Simulation summary

With r2SCAN+rVV10, we obtain for the etch step (*Si)2(*SiH)SiF + H2O2(g) → (*Si)(*SiH)SiF(OH) + *Si(OH) (H2O2 breaking the Si-Si back bond) on Si(100)-(2×1) passivated with one H per dimer atom (two per dimer) (1.18 nm² slab cell) a zero-point energy correction to the pre-reaction adsorption energy of 0.05 eV and a zero-point correction to ΔEr, infinitely separated reactants to product of 0.07 eV.